Computed values

At the Boltzmann equation in r2SCAN+rVV10 level, AlGaSb<sub>2</sub> (No. 115) (temperature: 300) shows a mean lattice thermal conductivity at 300 K by the Boltzmann equation in r2SCAN of 42.01 W/(m K), a lattice thermal conductivity in its worst direction at 300 K by the Boltzmann equation in r2SCAN of 39.04 W/(m K), a ratio of the best direction's lattice thermal conductivity to the worst's at 300 K by the Boltzmann equation in r2SCAN of 1.11, a mean width of the phonons, as a share of their frequency, in r2SCAN with dispersion forces at 300 K of 0.4 % and a share of the lattice thermal conductivity that is tunnelling between modes at 300 K by the Boltzmann equation in r2SCAN of 0.20 %.
According to Boltzmann equation in r2SCAN, FeAlN2 (P-4m2) (temperature: 300) (remark: without scattering by spins) has a mean lattice thermal conductivity at 300 K by the Boltzmann equation in r2SCAN of 136.59 W/(m K), a lattice thermal conductivity in its worst direction at 300 K by the Boltzmann equation in r2SCAN of 131.96 W/(m K) and a ratio of the best direction's lattice thermal conductivity to the worst's at 300 K by the Boltzmann equation in r2SCAN of 1.05.
At the Boltzmann equation in r2SCAN+rVV10 level, HgAsP (No. 20) (temperature: 300) shows a mean lattice thermal conductivity at 300 K by the Boltzmann equation in r2SCAN of 1.32 W/(m K), a lattice thermal conductivity in its worst direction at 300 K by the Boltzmann equation in r2SCAN of 1.20 W/(m K), a ratio of the best direction's lattice thermal conductivity to the worst's at 300 K by the Boltzmann equation in r2SCAN of 1.25, a mean width of the phonons, as a share of their frequency, at 300 K by the Boltzmann equation in r2SCAN of 1.47 % and a share of the lattice thermal conductivity that is tunnelling between modes at 300 K by the Boltzmann equation in r2SCAN of 4.64 %.
At the Boltzmann equation in r2SCAN level, calcite-type GaBO<sub>3</sub> (temperature: 300) shows a mean lattice thermal conductivity at 300 K by the Boltzmann equation in r2SCAN of 17.24 W/(m K), a lattice thermal conductivity in its worst direction at 300 K by the Boltzmann equation in r2SCAN of 17.10 W/(m K), a ratio of the best direction's lattice thermal conductivity to the worst's at 300 K by the Boltzmann equation in r2SCAN of 1.03, a mean width of the phonons, as a share of their frequency, at 300 K by the Boltzmann equation in r2SCAN of 1.08 % and a share of the lattice thermal conductivity that is tunnelling between modes at 300 K by the Boltzmann equation in r2SCAN of 2.09 %.
According to Boltzmann equation in r2SCAN, GaCoBe<sub>2</sub>Lu<sub>2</sub>O<sub>8</sub> (No. 14) (temperature: 300) has a mean lattice thermal conductivity at 300 K by the Boltzmann equation in r2SCAN of 11.36 W/(m K), a lattice thermal conductivity in r2SCAN at 300 K in the worst direction of 8.90 W/(m K), a ratio of the best direction's lattice thermal conductivity to the worst's at 300 K by the Boltzmann equation in r2SCAN of 1.43, a mean width of the phonons, as a share of their frequency, at 300 K by the Boltzmann equation in r2SCAN of 1.23 % and a share of the lattice thermal conductivity that is tunnelling between modes at 300 K by the Boltzmann equation in r2SCAN of 3.14 %.
At the Boltzmann equation in r2SCAN level, Ga<sub>2</sub>AuCuTe<sub>4</sub> (No. 7) (temperature: 300) shows a mean lattice thermal conductivity at 300 K by the Boltzmann equation in r2SCAN of 1.19 W/(m K), a lattice thermal conductivity in its worst direction at 300 K by the Boltzmann equation in r2SCAN of 1.06 W/(m K), a ratio of the best direction's lattice thermal conductivity to the worst's at 300 K by the Boltzmann equation in r2SCAN of 1.27, a mean width of the phonons, as a share of their frequency, at 300 K by the Boltzmann equation in r2SCAN of 3.91 % and a share of the lattice thermal conductivity that is tunnelling between modes at 300 K by the Boltzmann equation in r2SCAN of 9.45 %.
At the Boltzmann equation in r2SCAN level, TlLa<sub>2</sub>Mo<sub>2</sub>O<sub>12</sub>As (No. 15) (temperature: 300) shows a mean lattice thermal conductivity at 300 K by the Boltzmann equation in r2SCAN of 1.09 W/(m K), a lattice thermal conductivity in its worst direction at 300 K by the Boltzmann equation in r2SCAN of 0.92 W/(m K), a ratio of the best direction's lattice thermal conductivity to the worst's at 300 K by the Boltzmann equation in r2SCAN of 1.40, a mean width of the phonons, as a share of their frequency, in r2SCAN at 300 K of 3.4 % and a share of the lattice thermal conductivity that is tunnelling between modes at 300 K by the Boltzmann equation in r2SCAN of 40.30 %.
According to Boltzmann equation in r2SCAN, B4 ZnO (temperature: 300, grain: 20) has a mean lattice thermal conductivity at 300 K by the Boltzmann equation in r2SCAN of 48.04 W/(m K), a lattice thermal conductivity in its worst direction at 300 K by the Boltzmann equation in r2SCAN of 45.36 W/(m K), a ratio of the best direction's lattice thermal conductivity to the worst's at 300 K by the Boltzmann equation in r2SCAN of 1.18, a mean width of the phonons, as a share of their frequency, at 300 K by the Boltzmann equation in r2SCAN of 0.78 %, a share of the lattice thermal conductivity that is tunnelling between modes at 300 K by the Boltzmann equation in r2SCAN of 0.20 % and a mean lattice thermal conductivity in r2SCAN at 300 K in grains of 20 nm of 10.9 W/(m K). In the lab, ZnO (P63mc) shows a thermal conductivity of 54 W/(m K) (hexagonal, 300 K, mean over crystal axes).
At the Boltzmann equation in r2SCAN+rVV10 level, GaInS<sub>2</sub> (No. 62) (temperature: 300) shows a mean lattice thermal conductivity at 300 K by the Boltzmann equation in r2SCAN of 5.92 W/(m K), a lattice thermal conductivity in r2SCAN with dispersion forces at 300 K in the worst direction of 2.79 W/(m K), a ratio of the lattice thermal conductivity in r2SCAN with dispersion forces at 300 K in the best direction to that in the worst of 3.6, a mean width of the phonons, as a share of their frequency, in r2SCAN with dispersion forces at 300 K of 1.2 % and a share of the lattice thermal conductivity that is tunnelling between modes at 300 K by the Boltzmann equation in r2SCAN of 2.00 %.
According to Boltzmann equation in r2SCAN, Sc<sub>2</sub>Se<sub>3</sub> (No. 70) (temperature: 300) has a mean lattice thermal conductivity at 300 K by the Boltzmann equation in r2SCAN of 4.03 W/(m K), a lattice thermal conductivity in its worst direction at 300 K by the Boltzmann equation in r2SCAN of 3.83 W/(m K), a ratio of the best direction's lattice thermal conductivity to the worst's at 300 K by the Boltzmann equation in r2SCAN of 1.10, a mean width of the phonons, as a share of their frequency, at 300 K by the Boltzmann equation in r2SCAN of 1.44 % and a share of the lattice thermal conductivity that is tunnelling between modes at 300 K by the Boltzmann equation in r2SCAN of 6.48 %.
According to Boltzmann equation in r2SCAN, Cd<sub>3</sub>Cu<sub>6</sub>Sb<sub>4</sub>S<sub>12</sub> (No. 146) (temperature: 300) has a mean lattice thermal conductivity at 300 K by the Boltzmann equation in r2SCAN of 2.53 W/(m K), a lattice thermal conductivity in its worst direction at 300 K by the Boltzmann equation in r2SCAN of 2.52 W/(m K), a ratio of the best direction's lattice thermal conductivity to the worst's at 300 K by the Boltzmann equation in r2SCAN of 1.01, a mean width of the phonons, as a share of their frequency, in r2SCAN at 300 K of 2.6 % and a share of the lattice thermal conductivity that is tunnelling between modes in r2SCAN at 300 K of 8.00 %.
At the Boltzmann equation in r2SCAN level, SnMgAg<sub>2</sub>Te<sub>4</sub> (No. 82) (temperature: 300) shows a mean lattice thermal conductivity at 300 K by the Boltzmann equation in r2SCAN of 1.25 W/(m K), a lattice thermal conductivity in its worst direction at 300 K by the Boltzmann equation in r2SCAN of 1.23 W/(m K), a ratio of the best direction's lattice thermal conductivity to the worst's at 300 K by the Boltzmann equation in r2SCAN of 1.02, a mean width of the phonons, as a share of their frequency, in r2SCAN at 300 K of 4.3 % and a share of the lattice thermal conductivity that is tunnelling between modes at 300 K by the Boltzmann equation in r2SCAN of 5.75 %.